Crystal, Space group, Theory, Result
orthorhombic technetium(VI) fluoride, -, r2SCAN+rVV10, shortest Tc–F distance 1.82 angstrom
Pd3AgTe, P21/m, DFT-r2SCAN, shortest Pd–Te distance 2.69 angstrom; shortest Pd–Ag distance 2.78 angstrom
Al2Sc3Zn7, R-3m, DFT-r2SCAN, closest Zn–Zn contact distance 2.55 angstrom; shortest Zn–Al distance 2.59 angstrom; shortest Sc–Zn distance 2.98 angstrom; shortest Sc–Al distance 3.01 angstrom
InNiTh, P-62m, DFT-r2SCAN, shortest Ni–In distance 2.73 angstrom; shortest Th–Ni distance 3.02 angstrom
CaCuScTe3, P2_1/m, r2SCAN+rVV10, shortest Cu–Te distance 2.64 angstrom; shortest Sc–Te distance 2.88 angstrom; shortest Ca–Te distance 3.16 angstrom
Cl8Fe7O18Sb10, P-1, r2SCAN+U+rVV10, shortest Fe–O distance 1.90 angstrom; shortest Sb–O distance 1.94 angstrom; shortest Fe–Cl distance 2.48 angstrom
Al3LaPt, I4mm, DFT-r2SCAN, shortest Pt–Al distance 2.47 angstrom; shortest La–Al distance 3.22 angstrom
AlBa2O5Y, P2_1/c, DFT-r2SCAN, shortest Al–O distance 1.76 angstrom; shortest Y–O distance 2.18 angstrom; shortest Ba–O distance 2.66 angstrom
Sr11Re4O24, I41/a, DFT-r2SCAN, shortest Re–O distance 1.86 angstrom; shortest Sr–O distance 2.37 angstrom
Ir2Sn2Sr, P4/nmm, DFT-r2SCAN, shortest Ir–Sn distance 2.65 angstrom; shortest Sr–Sn distance 3.43 angstrom
AgAuZr, P2_1/m, DFT-r2SCAN, closest Ag–Ag contact distance 2.85 angstrom; shortest Zr–Au distance 2.87 angstrom
Au2Sc7Te2, Imm2, DFT-r2SCAN, shortest Sc–Au distance 2.73 angstrom; shortest Sc–Te distance 2.92 angstrom
Ag3AuHf4, P4mm, DFT-r2SCAN, closest Ag–Ag contact distance 2.85 angstrom; shortest Hf–Au distance 2.86 angstrom; shortest Hf–Ag distance 2.89 angstrom
AsCuMnS4, Imma, DFT-r2SCAN, shortest Cu–S distance 2.26 angstrom; shortest Mn–S distance 2.38 angstrom; shortest As–S distance 2.49 angstrom
Hf3Co4Ge2Si2, Immm, DFT-r2SCAN, shortest Co–Si distance 2.33 angstrom; shortest Co–Ge distance 2.37 angstrom; shortest Hf–Ge distance 2.70 angstrom; shortest Hf–Si distance 2.72 angstrom
Sr2AgAuBi2, P3m1, r2SCAN+rVV10, shortest Ag–Bi distance 2.81 angstrom; shortest Au–Bi distance 2.81 angstrom; shortest Sr–Au distance 3.43 angstrom; shortest Sr–Ag distance 3.44 angstrom